{"compound": "GeSb2Te4", "space_group": "Pbam", "system": "neutral Sb-on-Ge antisite, 28-atom cell, from the pure elements", "method": "HSE", "remark": "doubtful: it includes the strain energy of another functional's geometry", "energy of formation [eV]": 0.3}
{"compound": "EuZn2SiGe", "space_group": "Cmcm", "method": "GGA-PBEsol", "average volume per atom [Å³/atom]": 18}
{"compound": "Sc3Zn2Ga(11-20)", "space_group": "P-3m1", "system": "9.3 Å thick", "method": "HSE12s", "WF [eV]": 4.0}
{"compound": "Co2AlSi2", "space_group": "P-3m1", "method": "r²SCAN-L", "N(E) within ~0.4 eV of EF [states/eV per atom]": 0.339}
{"compound": "LaC8(10-11)", "space_group": "P6/mmm", "system": "9.5 Å thick", "method": "PET-OMAD-S (machine-learned potential)", "surface energy σ [J m-2]": 1.4}
{"compound": "GaB2As2Sb", "space_group": "Imm2", "method": "GGA-PBEsol", "formation enthalpy [eV atom⁻¹]": 0.1}
{"compound": "Sc3ZnAl2(110)", "space_group": "P4/mmm", "system": "7.0 Å thick", "method": "r²SCAN", "remark": "doubtful: the cells may differ in a second way, such as a distortion that only some of them made, so their differences needn't come from the stated change", "WF [eV]": 4.0}
{"compound": "Hf3Zn3N", "space_group": "Fd-3m", "method": "GGA-PBEsol", "N(E) within ~0.4 eV of EF [states/eV per atom]": 0.582}
{"compound": "BaSrPdAg", "space_group": "F-43m", "method": "r²SCAN", "average volume per atom [Å³/atom]": 29}
{"compound": "CaIrIn2", "space_group": "Cmcm", "method": "GGA-PBEsol", "average volume per atom [Å³/atom]": 22}
{"compound": "SrScCuTe3", "space_group": "P21/m", "system": "(010) surface, 10.5 Å film", "method": "r²SCAN", "valence band maximum below the vacuum level [eV]": 4.8}
{"compound": "AgCuHgGeS4", "space_group": "I-4", "system": "As on the S site (AsS), site fraction 1/16", "method": "r²SCAN", "lattice parameter a [angstrom]": 5.640, "c [angstrom]": 10.85, "mean dopant-site bond length (CN = 4) [angstrom]": 2.459, "relative change in volume per atom [%]": 0.706}